{"formula": "bare Ir(111) slab", "case": "H2 adsorbed, in-plane cell area 1.02 nm²", "xc": "transition-state theory on optB88-vdW//r2SCAN+rVV10", "remark": "not checked against measurements", "base-10 logarithm of the rate constant for desorption of the intact molecule in s⁻¹ at 150 °C": 11.4, "base-10 logarithm of the rate constant for desorption of the intact molecule in s⁻¹ at 250 °C": 11.3, "base-10 logarithm of the rate constant for desorption of the intact molecule in s⁻¹ at 350 °C": 11.3, "base-10 logarithm of the rate constant for desorption of the intact molecule in s⁻¹ at 450 °C": 11.2}
{"formula": "monoclinic ZrO2", "case": "substitutional Os on the Zr site (Os_Zr), total spin moment of 1 μB in the +3 charge state and 2 μB in the +2 charge state", "xc": "r2SCAN + one-dimensional multiphonon theory with HSE06 coupling", "remark": "the host also self-traps holes; other routes probably dominate; the repulsion is overstated; such values missed their lab check badly, and real capture can be far faster", "hole capture cross section by direct multiphonon emission at 300 K for the defect in charge state +2 [cm²]": 6.9e-23}
{"formula": "bare Cu(111) slab", "case": "reaction Ta(NMe2)5 → C10H29N5Ta* + H* (by C-H scission; Ta(NMe2)5 = pentakis(dimethylamido)tantalum) at a full inhibitor layer of acetylacetone (enol) (bound by Hacac → C5H7O2* + ½ H2; 2.7 per nm²), less one molecule per cell,, in-plane cell area 1.48 nm²", "xc": "r2SCAN+rVV10", "remark": "not checked against measurements; an unconfirmed saddle; the inhibitors move aside, over an unknown barrier", "ΔE‡ relative to the separated reactants [eV]": -0.29, "barrier height measured from the adsorbed state [eV]": 0.76, "increase in TS energy caused by the inhibitor, relative to the uninhibited surface, each at its best site [eV]": 0.36}
{"formula": "gas-phase dissociation AlMe2F → AlMeF + CH3", "xc": "PBE0-D3(BJ)//ωB97X-D3(BJ)", "remark": "not checked against measurements", "bond dissociation energy (BDE) at 0 K [eV]": 3.41}
{"formula": "a-Si3N4 with 4.3 NH2/nm² and 4.3 NH/nm²", "case": "reaction RuO4 → RuO4* (in which the surface's Si-N bond parts) at a full inhibitor layer of acetylacetone (enol) (bound by Hacac + NH2* → C5H7O2* + NH3; 3.4 per nm²), in-plane cell area 1.16 nm², pressure of the gas 10 Pa", "xc": "transition-state theory on optB88-vdW//r2SCAN+rVV10", "remark": "not checked against measurements; from a constrained structure, not a true saddle; its edge-sharing tetrahedra may be unusually reactive; one patch of a glass that a learned potential made; the slab has a lower form; with estimated vibrations", "base-10 logarithm of the unimolecular rate constant from the adsorbed state in s⁻¹ at 250 °C": -16.8}
{"formula": "amorphous TiO2 with 4.1 OH/nm²", "case": "reaction HfCp(NMe2)3 → Hf(C5H5)(NMe2)2* + NMe2* (HfCp(NMe2)3 = (cyclopentadienyl)tris(dimethylamido)hafnium), in-plane cell area 1.46 nm²", "xc": "HSE06-D3(BJ)//r2SCAN+rVV10", "remark": "r2SCAN+rVV10 missed its lab check on barriers; a higher saddle may lie on the way; one patch of a glass that a learned potential made; the adsorbed molecule has a nearly broken bond", "barrier height measured from the adsorbed state [eV]": 0.08}
{"formula": "Rh", "sg": "Fm-3m", "case": "interstitial C atom (C_i)", "xc": "PBEsol + defect scattering theory", "specific residual resistivity (dilute limit) [μΩ cm per at.%]": 1.65}
{"formula": "InGaZnO4 in a low-density amorphous state at 5.53 g/cm³", "case": "O atom (bonded to 1 In, 1 Ga and 2 Zn; 3.34 Å from the defect) at interstitial H (charge +1; as a hydroxyl; nearest metals In at 2.6 Å, In at 2.6 Å, Ga at 2.8 Å, Zn at 3.1 Å and In at 3.1 Å)", "xc": "DFT (r2SCAN)", "remark": "such values missed their lab check; a learned potential made the glass; includes a lasting rearrangement of the glass", "nuclear quadrupole coupling constant C_Q of ¹⁷O [MHz]": 1.38, "EFG asymmetry parameter η": 0.74}
{"formula": "amorphous In-Ga-Zn oxide (In:Ga:Zn = 2:1:1)", "case": "Zn atom (bonded to 4 O; 3.14 Å from the defect) at an O vacancy holding two H (charge 0; as two H on metals; the missing O was bonded to 2 In and 2 Zn; nearest metals Zn at 2.0 Å, In at 2.1 Å, In at 2.2 Å, Zn at 2.5 Å and Zn at 3.4 Å)", "xc": "HSE06 on r2SCAN geometries", "remark": "such values missed their lab check; a learned potential made the glass", "⁶⁷Zn NMR quadrupolar coupling parameter C_Q [MHz]": -16.1}
{"formula": "(2×1)-reconstructed Si(100) surface with one H per dimer atom, to which 0.8 HF per nm² are then added", "case": "recoil ejection of SiHF from the surface, SiHF group with 2 Si–Si bonds to the solid and its Si at 1.34 Å below the outermost atom, launched as a whole with 6.135 eV along the outward normal, 1.18 nm² surface cell, T = 0 K, single trajectory", "xc": "r2SCAN molecular dynamics", "maximum retarding force on the recoiling SiHF fragment [eV/Å]": 3.58, "SiHF rise at max. force [Å]": 1.07, "emission angle θ with respect to the surface normal as the SiHF comes clear [degrees]": 6, "in-plane centre-of-mass kinetic energy of the SiHF group as it comes free [eV]": 0.00, "ro-vibrational KE of SiHF upon detachment from the surface [eV]": 0.20, "E_kin of the slab at the instant the ejected SiHF clears the surface [eV]": 0.72}
{"formula": "α-cristobalite SiO2(101) with 4.9 Si-H per nm²", "case": "reaction Si-H* + MoCl5 → Si-MoCl4* + HCl, 1.63 nm² cell, gas at 10 Pa", "xc": "transition-state theory on rev-vdW-DF2//r2SCAN+rVV10", "remark": "this method missed its lab check on sticking probabilities; with estimated vibrations", "base-10 logarithm of the unimolecular rate constant from the adsorbed state in s⁻¹ at 250 °C": -0.5}
{"formula": "BO adsorbed on Mo(321)", "xc": "RPBE//rev-vdW-DF2", "remark": "the same calculation in rev-vdW-DF2 missed its lab check", "formation energy (gas-phase references: BH3, H2O, H2) [eV]": -2.63}
{"formula": "the reaction PO* → O* + P* on Al-terminated Al3Ta(110)", "xc": "rev-vdW-DF2", "remark": "not checked against measurements", "ΔEr (each adsorbed species calculated separately) [eV]": -1.47}
{"formula": "clean (100) surface of TiN", "case": "reaction Ru(tmm)(CO)3 → Ru(tmm)(CO)2* + CO* (Ru(tmm)(CO)3 = tricarbonyl(trimethylenemethane)ruthenium) at a full inhibitor layer of 3-hexyne (bound by hexyne → C6H9* + ½ H2; 2.8 per nm²), in-plane cell area 1.78 nm²", "xc": "rev-vdW-DF2//r2SCAN+rVV10", "remark": "not checked against measurements; from a constrained structure, not a true saddle", "ΔE‡ relative to the separated reactants [eV]": 1.43, "increase in TS energy caused by the inhibitor, relative to the uninhibited surface, each at its best site [eV]": 1.73}
{"formula": "β-Ga2O3", "sg": "C2/m", "case": "C-H pair (C_O–H_i), charge 0, spin 1/2, on the O site with 3 Ga at a mean 1.91 Å, about Cs symmetry, nucleus: Ga with 5 O at 1.94 to 2.08 Å and 1 C at 2.09 Å, 2.09 Å from the atom with the most spin, mean of 2 alike", "xc": "DD-PBE0 on HSE06 geometries", "remark": "this charge is never the stable one; the isotropic part lacks core polarization", "⁶⁹Ga isotropic hyperfine coupling [MHz]": 193, "⁶⁹Ga anisotropic hyperfine parameter b (A∥ = a + 2b) [MHz]": 26.1}
{"formula": "gaseous SiMe2(OEt)2", "case": "name: diethoxydimethylsilane", "xc": "ωB97M-V without VV10//ωB97X-D3(BJ)", "remark": "not checked against measurements", "static electronic polarizability (αxx + αyy + αzz)/3 [Å3]": 15.9}
{"formula": "PH3 adsorbed on θ-TaN(0001), with a full layer of NH in the places of the next N", "case": "coverage 1.12 per nm², intact", "xc": "r2SCAN+rVV10", "remark": "not checked against measurements; an idealized termination", "adsorption energy (negative if bound) [eV]": -0.22}
{"formula": "HfSiO4", "sg": "I4_1/amd", "case": "substitutional Ge on the Hf site (Ge_Hf), most favourable atomic arrangement for each defect charge", "xc": "DD-r2SCAN", "remark": "not checked against measurements", "relaxation volume in charge state 0 [Å3]": -9.0, "strain derivative of the formation energy in charge state 0 under tensile biaxial strain in the (001) plane [meV/%]": 348, "dE_f/dε for uniaxial stress ∥ [100] (ε > 0 in tension, q = 0, min. over orientations) [meV/%]": 143, "rate of change of the formation energy with uniaxial-stress tensile strain along [100], q = 0, highest value over orientations [meV/%]": 187}
{"formula": "interstitial C at the metastable form of the coincidence interface of Al3Sc(111) with N-terminated wurtzite AlN(000-1)", "case": "one solute atom per 1.16 nm², with AlN strained 3.2% and 3.2% to fit a 4:13 surface-cell match at 13.9° rotation", "xc": "DFT (r2SCAN)", "remark": "not checked against measurements; an idealized interface, with no sites tried inside the AlN; the clean interface may be only metastable; the conductor would break within itself first; the fracture surfaces are metastable", "energy to move a solute from an interstitial site in bulk Al3Sc to the Al3Sc fracture surface (negative if bound) [eV]": -1.57}
{"formula": "organosilicate glass (SiCOH) with one methyl group to three Si (modelled as Si30C10O55H30)", "case": "one Xe atom", "xc": "transition-state theory on rev-vdW-DF2 on r2SCAN+rVV10 geometries", "remark": "not checked against measurements; the glass is a bond-switching model; uncertain by an order of magnitude or more; a real film may be far more permeable; in some cells the top is approximate, as no saddle converged", "dilute-gas permeability at 25 °C (log10 of the value in mol/(m s Pa), median of 5 cells)": -29.6, "dilute-gas permeability at 200 °C (log10 of the value in mol/(m s Pa), median of 5 cells)": -23.9, "dilute-gas permeability at 400 °C (log10 of the value in mol/(m s Pa), median of 5 cells)": -21.1}
{"formula": "CuZrSiAs", "sg": "P4/nmm", "case": "crystal structure from r2SCAN", "xc": "DFT (r2SCAN)", "average Fermi velocity [×10⁵ m/s]": 7.06}
{"formula": "In-Ga-O in the amorphous phase (In:Ga at. ratio 1:5)", "case": "O atom (bonded to 3 Ga; 3.99 Å from the defect) at an O vacancy holding one H (charge +1; as H on metal; the missing O was bonded to 1 In and 2 Ga; nearest metals Ga at 1.8 Å, In at 2.2 Å, Ga at 2.3 Å, Ga at 3.4 Å and Ga at 3.7 Å)", "xc": "LAK on r2SCAN geometries", "remark": "such values missed their lab check; a learned potential made the glass", "nuclear quadrupole coupling constant C_Q of ¹⁷O [MHz]": 5.24}
{"formula": "gas-phase dissociative electron attachment e⁻ + triaz → (CH3)2CHNNNC(CH3)2 + H⁻", "case": "parent molecule: the neutral radical of the 1,3-diisopropyltriazenido ligand", "xc": "ωB97M-V//ωB97X-D3(BJ)", "remark": "not checked against measurements", "minimum energy thermochemically required for the reaction at 0 K [eV]": 0.69}
{"formula": "amorphous InGaZnO_x (In/Ga/Zn molar ratio 3/2/1)", "case": "O atom (bonded to 3 In; 3.07 Å from the defect) at an O vacancy (charge 0; the missing O was bonded to 2 In, 1 Ga and 1 Zn; nearest metals Zn at 1.7 Å, Ga at 1.7 Å, In at 2.6 Å, In at 3.0 Å and In at 3.7 Å)", "xc": "LAK on r2SCAN geometries", "remark": "such values missed their lab check; a learned potential made the glass", "nuclear quadrupole coupling constant C_Q of ¹⁷O [MHz]": 4.68}
{"formula": "isolated neutral Ni–Pt atom pair", "case": "energies in the center-of-mass system, collision at zero impact parameter, lowest state found", "xc": "scalar-relativistic MP2", "remark": "not checked against measurements; lacks spin-orbit coupling, which matters here; less sure, as one determinant describes the pair poorly", "distance of closest approach r0 at E = 1 eV [Å]": 1.783, "distance of closest approach r0 at E = 3 eV [Å]": 1.698}
{"formula": "gas-phase dissociative ionization e⁻ + RhH(chd) → Rh(chd) + H⁺ + 2 e⁻", "case": "chd: 1,3-cyclohexadiene", "xc": "ωB97M-V//ωB97X-D3(BJ)", "remark": "not checked against measurements", "minimum energy thermochemically required for the reaction at 0 K [eV]": 16.40}
{"formula": "gas-phase DI channel e⁻ + GaClI2 → 2e⁻ + GaClI⁺ + I", "xc": "PBE0-D3(BJ)//ωB97X-D3(BJ)", "remark": "not checked against measurements", "minimum energy thermochemically required for the reaction at 0 K [eV]": 10.59}
{"formula": "otherwise H-covered 4H-SiC(11-20)", "case": "reaction H(g) + NH2* → NH* + H2(g) (abstraction by a radical) at a surface Si atom, a neighbouring C bears H, 1.07 nm² cell", "xc": "ωB97M-V//r2SCAN+rVV10 with a CCSD(T) cluster correction", "remark": "r2SCAN+rVV10 missed its lab check on barriers", "ΔE‡ (from the adsorbed state) [eV]": 0.69, "ΔETS with reactants at infinite separation as reference [eV]": 0.70, "activation energy of the reverse reaction starting from the adsorbed products [eV]": 0.50, "overall activation energy, largest rise from any state to a later one, with desorption included [eV]": 0.70}
{"formula": "K3Au5In", "sg": "Imma", "case": "r2SCAN structure, axes a < c < b", "xc": "r2SCAN + Boltzmann transport with a constant mean free path", "remark": "not checked against measurements", "three-axis-averaged transverse orbital Δρ/ρ(0) at Bℓ = 100 T nm (ℓ the mean free path) [%]": 4.6, "three-axis-averaged transverse orbital Δρ/ρ(0) at Bℓ = 1000 T nm (ℓ the mean free path) [%]": 88, "orbital magnetoresistance with field parallel to current (average of three axes, B times mean free path = 100 T nm) [%]": 2.8, "orbital magnetoresistance with field parallel to current (average of three axes, B times mean free path = 1000 T nm) [%]": 34}
{"formula": "aqueous reaction Si(NH2)3-NHSi(NH2)3 + OH⁻ (Si–N scission, SiN_x cluster model)", "case": "extra explicit waters: 3, etchant: 1 M, mechanism: associative", "xc": "ωB97M-V/SMD//B3LYP-D4", "remark": "this method missed its lab check", "electronic energy of the third intermediate (an adduct) with respect to the isolated reactants [kJ/mol]": -17.9, "electronic energy of the fourth transition state relative to the separated reactants (Si-N breaks and 2 H transfers) [kJ/mol]": -6.4, "E_elec(PC) rel. to isolated reactants [kJ/mol]": -96.1}
{"formula": "gaseous BH(OEt)", "case": "name: ethoxohydridoboron", "xc": "ωB97M-V//ωB97X-D3(BJ)", "remark": "not checked against measurements", "vertical ionization energy [eV]": 7.70, "adiabatic ionization potential [eV]": 6.03, "adiabatic electron affinity [eV]": 0.15, "negative-ion vertical detachment energy [eV]": 0.45}
{"formula": "loss of one H atom from adsorbed IrH(PF3)4 to the Al/Ir-terminated IrAl(110) surface, leaving Ir(PF3)4* and H*", "xc": "harmonic transition-state theory on RPBE//rev-vdW-DF2", "remark": "no saddle, as the path falls straight to the products; further bonds break past the saddle; the reactant is unbound in this method, so this means little", "log10 of the forward rate coefficient in s⁻¹ at 200 °C": 4.1, "log10 of the forward rate coefficient in s⁻¹ at 300 °C": 5.5, "log10 of the forward rate coefficient in s⁻¹ at 400 °C": 6.6}